DFT results

We ran MACE-MPA-0 (machine-learned potential) on orthorhombic Zr4Ta4SiCN4 (space group #21) and found that its lowest optical phonon frequency at Γ (imaginary shown as negative) is -27.72 cm⁻¹.

When ScSbSe2Te (space group R3m) is calculated with r2SCAN+rVV10, the lowest optical phonon frequency at Γ (imaginary shown as negative) is 48.22 cm⁻¹.

We ran SevenNet-l3i5 (machine-learned potential) on trigonal ZrMoN2 (space group #164) and found that its lowest optical phonon frequency at Γ (imaginary shown as negative) is 83.33 cm⁻¹.

We ran PET-OMAD-S (machine-learned potential) on trigonal Ca2NH (space group #164) and found that its lowest optical phonon frequency at Γ (imaginary shown as negative) is 180.5 cm⁻¹.

When HfTa2Nb2N5 (space group I4mm) is calculated with MACE-MPA-0 (machine-learned potential), the lowest optical phonon frequency at Γ (imaginary shown as negative) is 60.98 cm⁻¹.

We ran PBE+D3(BJ) on trigonal Al2AsSb (space group #156) and found that its lowest optical phonon frequency at Γ (imaginary shown as negative) is 53.92 cm⁻¹.

We ran MACE-MPA-0+D3(BJ) (machine-learned potential) on rhombohedral Sc2YAlO6 (space group #146) and found that its lowest optical phonon frequency at Γ (imaginary shown as negative) is 160.4 cm⁻¹.

When InP ([111] axis strained uniaxially by -2%) is calculated with PBE+D3(BJ), the lowest optical phonon frequency at Γ (imaginary shown as negative) is 302.0 cm⁻¹.

We ran SevenNet-l3i5 (machine-learned potential) on delafossite CuInO2 (space group #166) (ε_biax = +1.6% in the (11-20) plane, all other strains zero) and found that its lowest optical phonon frequency at Γ (imaginary shown as negative) is 117.4 cm⁻¹.

We ran Tersoff (force field) on GeSi5 (space group P3m1) (at 2 GPa) and found that its lowest optical phonon frequency at Γ (imaginary shown as negative) is 63.74 cm⁻¹.

We ran PBEsol on orthorhombic SrPbO2 (space group #28) and found that its lowest optical phonon frequency at Γ (imaginary shown as negative) is -115.6 cm⁻¹.

We ran PBEsol on orthorhombic Ga3PAsSb (space group #44) and found that its lowest optical phonon frequency at Γ (imaginary shown as negative) is 56.46 cm⁻¹.

When tetragonal Sn2STe (space group #123) is calculated with CHGNet 0.3.0 (machine-learned potential), the lowest optical phonon frequency at Γ (imaginary shown as negative) is -99.46 cm⁻¹.

We ran MACE-MPA-0 (machine-learned potential) on hexagonal ZrRu6Si6 (space group #191) and found that its lowest optical phonon frequency at Γ (imaginary shown as negative) is -174.5 cm⁻¹.

We ran PBE on InGaN2 (space group P3m1) (-4.5% uniaxial strain along [1-100], other dimensions held) and found that its lowest optical phonon frequency at Γ (imaginary shown as negative) is 98.67 cm⁻¹.

We ran rev-vdW-DF2 on 2H-MoTe2 (space group P63/mmc) (+4.5% biaxial strain in the (0001) plane) and found that its lowest optical phonon frequency at Γ (imaginary shown as negative) is 23.71 cm⁻¹.

We ran LDA on hexagonal SiNiGe (space group #194) and found that its lowest optical phonon frequency at Γ (imaginary shown as negative) is -153.5 cm⁻¹.

When hexagonal Co3NiCu3In (space group #187) is calculated with PET-OMat-S (machine-learned potential), the lowest optical phonon frequency at Γ (imaginary shown as negative) is 66.65 cm⁻¹.

When Li2HgPb (space group P63/mmc) is calculated with PET-OMat-S (machine-learned potential), the lowest optical phonon frequency at Γ (imaginary shown as negative) is -45.25 cm⁻¹.

We ran PET-OMat-S (machine-learned potential) on rhombohedral MgCdSSe (space group #160) (under uniaxial strain of +2.4% in the [0001] direction, other dimensions fixed) and found that its lowest optical phonon frequency at Γ (imaginary shown as negative) is 50.12 cm⁻¹.

When rhombohedral Na2HCl (space group #166) (-0.5% biaxial strain parallel to (10-10)) is calculated with PET-OMat-S+D3(BJ) (machine-learned potential), the lowest optical phonon frequency at Γ (imaginary shown as negative) is 139.1 cm⁻¹.

When a nanosheet of ZrS2 (ε_biax = -1% in plane) is calculated with GFN1-xTB (tight binding), the lowest optical phonon frequency at Γ (imaginary shown as negative) is 172.0 cm⁻¹.

We ran PBE on tetragonal HfNbC2 (space group #123) (+4.5% biaxial strain parallel to (001)) and found that its lowest optical phonon frequency at Γ (imaginary shown as negative) is 151.4 cm⁻¹.

When a nanosheet of InGaS2 (ε_biax = -1% in plane) is calculated with r²SCAN, the lowest optical phonon frequency at Γ (imaginary shown as negative) is 57.69 cm⁻¹.